First-principles data

| compound | symmetry | system | functional | remark | result |
|---|---|---|---|---|---|
| wurtzite CdS | - | H_S | HSE06 + a hydrogenic model with r2SCAN's band mass | this method missed its lab check | E(1+/0) - E_VBM 2.20 eV; E_CBM - E(1+/0) 0.03 eV |
| gaseous NbOF | - | name: fluorooxoniobium | ωB97M-V//ωB97X-D3(BJ) | - | Nb 4d character of the vertically ionized orbital 49 %; Nb 5s character of the vertically ionized orbital 40 %; fraction of the vertically ionized orbital outside the occupied free-atom shells 6 %; r.m.s. radius of the orbital that loses an electron on vertical ionisation 1.6 Å |
| otherwise H-covered Si(111) | - | reaction B2H6(g) → BH3* + BH3(g) (dissociative adsorption) at two neighbouring top atoms (bare Si and bare Si), 1.15 nm² cell | r2SCAN+rVV10 | the saddle covers only part of the step | transition-state interatomic distance of the B–Si bond made in the reaction 2.21 Å; transition-state interatomic distance of the B–B bond broken in the reaction 1.92 Å; transition-state interatomic distance of the B–H bond broken in the reaction, smaller of two values 1.32 Å; transition-state interatomic distance of the B–H bond broken in the reaction, larger of two values 1.77 Å; lower bound on the imaginary vibrational wavenumber of the transition state 420 1/cm |
| hydroxylated rutile SnO2(110), with 4.7 terminal OH and 4.7 bridging OH per nm², after adsorbing 1.6 HCl per nm² | - | 1.29 nm² cell | RPBE//r2SCAN+rVV10 | sensitive to the slab's thickness | vacuum level shift relative to the unmodified surface, referenced to the electrostatic potential deep in the slab 0.13 eV |
| RP-structured Sr5Ti4O13 | - | (001) film at -0.5% biaxial strain, space group Ccce | r2SCAN+rVV10 | not checked against measurements | O character of the VBM 0.98; CBM Ti fraction 0.95 |
| Co(CH2CHCH2)(CO)3 on Al/Co-terminated CoAl(110) with 6.3 preadsorbed CH3 per nm² | - | 1.6 nm² surface supercell | rev-vdW-DF2 | the program warned about an electronic state | net charge of the adsorbed species by Bader analysis -0.03 e; work-function difference between the surface with and without the adsorbate -0.02 eV; largest harmonic frequency of the adsorbed species 3133 1/cm |
| N occupying the oxygen site in a-In2O3 | - | mean over sites, EF = E_CBM, vs. ½N2 and ½O2 | DD-PBE0 | a learned potential made the glass; not checked against measurements, and a related check on crystals missed; a single hole may be bound too weakly | ΔEf (charge 0) 4.73 eV |
| amorphous oxide with a metal composition of In:Ga:Zn = 4:1:1 | - | O atom (bonded to 3 In and 1 Ga; 3.00 Å from the defect) at an O vacancy (charge 0; the missing O was bonded to 2 In and 2 Ga; nearest metals Ga at 1.5 Å, Ga at 1.7 Å, In at 2.3 Å, In at 2.4 Å and Ga at 3.4 Å) | r2SCAN meta-GGA | such values missed their lab check; a learned potential made the glass; the structure isn't a minimum in HSE06 | ¹⁷O C_Q 2.18 MHz; quadrupolar asymmetry parameter ηQ 0.44 |
| isolated neutral Cd–Ta atom pair | - | lowest electronic state found, head-on collision, vs. center-of-mass energy | scalar-relativistic PBE0 | not checked against measurements; lacks spin-orbit coupling, which matters here | minimum internuclear distance at a collision energy of 1 eV 2.298 Å; minimum internuclear distance at a collision energy of 3 eV 2.081 Å; minimum internuclear distance at a collision energy of 10 eV 1.791 Å; minimum internuclear distance at a collision energy of 30 eV 1.510 Å; minimum internuclear distance at a collision energy of 100 eV 1.214 Å |
| antipolar Pbca phase of Hf0.5Zr0.5O2 with La substituted on 6.25% of the cation sites and 1.56% of the O sites vacant for charge compensation | - | +2% biaxial strain relative to the polar phase's (111) plane, lowest-energy orientation for this phase, one Hf15Zr15La2O63 SQS cell | r2SCAN+rVV10 | - | cell volume normalised by the number of cation sites 34.67 Å3; mean biaxial stress (tension positive) 6.6 GPa |
| Ru(0001) (clean surface) | - | Cl atom (bonded to 3 Ru of the surface; one of 2 alike) of reacted WCl5 (split into Cl3W (on Ru) and 2 × Cl (on Ru)), areal coverage of 0.99 per square nanometer | RPBE ΔSCF on r2SCAN+rVV10 geometries | not checked against measurements; other products may be lower | ΔBE(Cl 2p3/2) vs. Cl bonded to H in HCl(g) (adsorbate-free surface work function Φ added) -3.67 eV |
| single Ru adatom on one layer of pseudomorphic Ni on Cu(100) | - | - | RPBE | not checked against measurements; the adatom is metastable, as it's lower once it enters or rearranges the surface; the added element's arrangement is assumed | activation energy for adatom hopping along the easiest direction 1.065 eV; activation energy for adatom exchange with a surface atom 0.442 eV |
| B in place of one Al atom 2.3 Å below the Al-terminated θ-CuAl2(001) surface | - | B relaxes off the site | rev-vdW-DF2 | this method missed its lab check on pure metals; metastable, as a structure with a displaced host atom lies lower; reference state: run without spin, though it may be magnetic | energy of segregation from the corresponding site 4.7 Å deep to this site (negative if favorable) 0.11 eV |
| subsurface interstitial H under the Si-terminated Mo3Si(110) surface | - | 1.5 H atoms/nm², most stable site 2.15 to 4.3 Å deep | BEEF-vdW on rescaled rev-vdW-DF2 geometries | the same calculation in rev-vdW-DF2 missed its lab check on pure metals | dissociative absorption energy of gaseous H2 per H atom (negative for exothermic uptake) 1.09 eV; energy difference ΔE with respect to H at the surface adsorption site 1.03 eV |
| ZrO2 (polar orthorhombic Pca2₁) doped with Lu on 6.25% of the cation sublattice and charge-balanced by vacancies on 1.56% of O sites | - | zero pressure, one Zr30Lu2O63 SQS | HSE06 hybrid DFT | not checked against measurements | tr(ε∞)/3 4.61 |
| a-Al2O3 surface, F surface density 7.2 nm⁻² | - | top Al atom (originally bonded to 2 O and 2 F) carrying 1 HCOO (the surface has 1 F fewer), surface unit cell of 1.11 nm² | r2SCAN+rVV10 | one patch of a glass that a learned potential made; the surface is metastable, as it has a lower form | Bader partial charge on the aluminum atom 2.59 e; net Bader charge of all ligands -0.88 e; displacement of the Al atom away from the surface 0.54 Å; bond length from the Al atom to its nearest bonded surface atom 1.77 Å; residual coordination number of the Al atom to the surface 2 |
| bare W(110) | - | F atom (in F5Mo; bonded to Mo, and to W of the surface; one of 4 alike) of the adsorbed product of the step MoF6 → MoF5* + F*, coverage 0.88 per nm² | RPBE ΔSCF on r2SCAN+rVV10 geometries | not checked against measurements; the product may have lower forms | ΔBE(F 1s) vs. F bonded to Mo in MoF6(g) (adsorbate-free surface work function Φ added) -4.17 eV |
| baddeleyite-type HfO2 | - | C_i, overall spin moment 0 μB when the defect charge is 0, 1 μB when it is -1, metastable arrangement when it is 0 | r2SCAN + one-dimensional multiphonon theory with HSE06 coupling | one charge is never the lowest (negative U); the host also self-traps holes; other routes probably dominate; depends on where the coupling is taken; such values missed their lab check badly, and real capture can be far faster | σp(T = 300 K) for direct multiphonon capture of a hole at a defect of charge -1 5.3e-18 cm² |
| aqueous [Ti(C5H7O2)(OH)(H2O)3]²⁺ | - | octahedral, singlet, ligand bound by 2 carbonyl O; ligand, in any protonation state: acetylacetonate | B3LYP-D4/C-PCM with no outer waters | - | r(O–H) for the most positive H 0.973 Å; zero-point vibrational energy 523.8 kJ/mol; CN(Ti) 6 |
| gas-phase dissociative ionization e⁻ + Ru(tBu-dad) → Ru⁺ + tBu-dad + 2 e⁻ | - | tBu-dad: 1,4-di-tert-butyl-1,4-diazabutadiene | ωB97M-V//ωB97X-D3(BJ) | not checked against measurements; far from the other functionals; a ground state's spin is unsure; an atom's spin-orbit lowering may be too small | thermochemical onset at 0 K 9.19 eV |
| amorphous In-Ga-O with In:Ga = 2:1 | - | O atom (bonded to 2 In and 2 Ga; 3.41 Å from the defect) at an O vacancy holding one H (charge +1; as H on metal; the missing O was bonded to 2 In and 1 Ga; nearest metals In at 2.0 Å, In at 2.1 Å, Ga at 2.8 Å, In at 3.1 Å and Ga at 3.2 Å) | r2SCAN meta-GGA | such values missed their lab check; a learned potential made the glass; includes a lasting rearrangement of the glass; the sign means little, as η is near 1 | ¹⁷O C_Q 2.15 MHz; quadrupolar asymmetry parameter ηQ 0.93 |
| tetragonal (P42/nmc) ZrO2 with Te on 12.5% of the cation sites | - | stress-free, one quasi-random Zr28Te4O64 cell | DFT-LDA | not checked against measurements; the tetragonal cell is distorted, and is tetragonal only on average; the cell is held, and may deform if free; the atoms moved further after the cell was relaxed, which leaves some stress | tr(ε∞)/3 5.93 |
| C-doped Ge (Fd-3m, 8.1×10²⁰ cm⁻³, 1.85 at.% substitutional C) | - | neutral dopants on a regular lattice, r2SCAN cell of the dopant-free crystal, SOC off, L valley used for the CBM | TASK on r2SCAN geometries | not checked against measurements; the doped cell is a semimetal | shift with doping of the lowest-lying state of the split conduction band minimum (CBM) -0.296 eV; spectral weight of the lowest CBM-derived level 65 %; doping-induced energy shift of the second level from the bottom of the split CB edge manifold 0.366 eV; CB-edge spectral weight in the 2nd-lowest split level 32 % |
| CH(ads) on Mo(321) | - | 1.11 nm² surface supercell | rev-vdW-DF2 | the surface itself rearranges | electron work function at a surface coverage of 9.0 nm⁻² 3.94 eV; Δq_Bader per adsorbate (mean, negative for electron gain) at 9.0 nm⁻² -1.02 e; electron work function at a surface coverage of 10.8 nm⁻² 3.82 eV; Δq_Bader per adsorbate (mean, negative for electron gain) at 10.8 nm⁻² -1.00 e; electron work function at a surface coverage of 12.6 nm⁻² 4.20 eV; Δq_Bader per adsorbate (mean, negative for electron gain) at 12.6 nm⁻² -0.91 e |
| Ca and Hf co-doped wurtzite AlN (16.7% and 16.7% of cation sites, respectively) | - | (0001) epitaxial film, -1% biaxial strain, alloy modeled by one Al32Ca8Hf8N48 SQS | DFT-LDA | the same calculation in r2SCAN+rVV10 missed its lab check | k_t² 10.6 % |
| tetragonal (P42/nmc) HfO2 with Mg on 3.12% of the cation sites and compensating vacancies on 1.56% of the O sites | - | clamped to the polar phase's (001) plane at 0% biaxial strain, in its own lowest orientation, one quasi-random Hf31MgO63 cell | HSE06 on r2SCAN+rVV10 geometries | not checked against measurements; the tetragonal cell is distorted, and is tetragonal only on average; the atoms moved further after the cell was relaxed, which leaves some stress | calculated band gap (counting any defect levels) 5.90 eV |
| tetragonal NbAs | No. 109 | unsupported nanowire of diameter 0.44 nm with its axis along [100], made, wire stoichiometry NbAs2, 3 atoms in the 1D unit cell, temperature 300 K, axial current flow | r2SCAN meta-GGA | not checked against measurements; magnetic here, unlike the bulk, perhaps spuriously | ballistic conductance at -0.2 eV relative to the Fermi level 2.01 G₀; ballistic conductance at -0.1 eV relative to the Fermi level 1.81 G₀; ballistic conductance at +0.1 eV relative to the Fermi level 1.02 G₀; ballistic conductance at +0.2 eV relative to the Fermi level 1.00 G₀ |
| gas-phase ion-pair formation e⁻ + Si(OH)(OMe)3 → Si(OMe)3⁺ + OH⁻ + e⁻ | - | - | B2GP-PLYP-D3(BJ)//ωB97X-D3(BJ) | not checked against measurements | thermochemical onset at 0 K 10.08 eV |
| RhAl(001)/BaTiO3(001)/RhAl(001) capacitor (P4mm film, Rh-terminated electrodes) under short-circuit boundary conditions | - | film: 17 cation layers, termination: TiO2, electrodes: RhAl (CsCl prototype) strained to the film, model: abrupt single-domain | RPBE on r2SCAN+rVV10 geometries | the same calculation in r2SCAN+rVV10 missed its lab check; the electrode is strained by up to 5.7%; carriers spilled into the film in r2SCAN+rVV10, so barriers and fields reflect a pinned band edge, not the interface; includes any change in the interface's bonding | change in electron Schottky barrier height on polarization reversal (P away from minus toward the electrode) 0.46 eV |
| amorphous In-Zn-O with In:Zn = 1:1 | - | O atom (bonded to 1 In and 3 Zn; to 2 In and 2 Zn without the defect; 3.06 Å from the defect) at an O vacancy holding one H (charge +1; as H on metal; the missing O was bonded to 1 In and 3 Zn; nearest metals Zn at 1.9 Å, Zn at 2.0 Å, Zn at 2.2 Å, In at 2.4 Å and Zn at 3.0 Å) | r2SCAN meta-GGA | such values missed their lab check; a learned potential made the glass | ¹⁷O C_Q 1.96 MHz; quadrupolar asymmetry parameter ηQ 0.68 |
| rutile TiO2 | - | Cu_Ti, charge -1, spin 1, about D2h symmetry, nucleus: O with 2 Ti at 1.90 to 1.92 Å and 1 Cu at 1.99 Å, 1.99 Å from the atom with the most spin, mean of 4 alike | HSE06 hybrid DFT | - | ¹⁷O HFC principal value Aii (lowest in magnitude) -12.5 MHz; principal component of A(¹⁷O) with the second-largest magnitude -13.1 MHz; ¹⁷O principal hyperfine coupling constant (largest in magnitude) -51.6 MHz; core-polarization contribution to the ¹⁷O isotropic hyperfine coupling constant 10.7 MHz |
| B31 NiSi | - | Ru_Ni | RPBE | not checked against measurements | relaxation volume ΔV_rel 5.0 Å3; strain derivative of the formation energy under tensile biaxial strain in the (001) plane 6 meV/%; strain derivative of the defect formation energy under uniaxial tension along [100] -32 meV/% |